Simulation summary

| crystal | space group | case | functional | remark | result |
|---|---|---|---|---|---|
| strontium uranate (SrUO4) | No. 57 | (010) surface | DFT-r2SCAN | - | surface energy per unit area 0.9 J m⁻² |
| BaAl2Se4 (barium aluminum selenide) | No. 82 | - | r2SCAN+rVV10 | - | V/N 29 Å^3/atom |
| intermetallic LiIrIn2 | No. 225 | (110) surface | r2SCAN+rVV10 | - | surface energy per unit area 1.2 J m⁻² |
| LiTi2B6 | C2/m | - | DFT-PBEsol | - | bulk modulus B 200 GPa |
| Hf4GaC2 | Cmcm | (130) surface | DFT-r2SCAN | - | work function Φ 3.9 eV |
| intermetallic FeCo4Al3 | No. 123 | - | DFT-r2SCAN | the magnetic order is undecided | magnetic moment per atom 0.7 Bohr magnetons per atom |
| Na2SnP2O8 | No. 147 | - | DFT-r2SCAN | - | shear modulus μ 36 GPa; Young's modulus 91 GPa |
| lanthanum tantalate (LaTaO4) | No. 15 | - | DFT-r2SCAN | - | crystal density 7.70 g cm⁻³; decomposition energy ΔEd (compound minus competing phases) 7 meV per atom; E_coh 7.37 eV per atom |
| KZnAs | P4/nmm | - | DFT-r2SCAN | - | bulk modulus B 30 GPa |
| NaCaVO4 (sodium calcium vanadium oxide) | No. 63 | - | DFT-r2SCAN | - | theoretical electronic band gap 4.1 eV |
| MoTi3Te3O2F16 | No. 1 | - | r2SCAN+rVV10 | - | magnetic moment per atom 0.0 Bohr magnetons per atom |
| Ba2GeSi3 | Pnma | - | DFT-r2SCAN | - | V/N 30 Å^3/atom |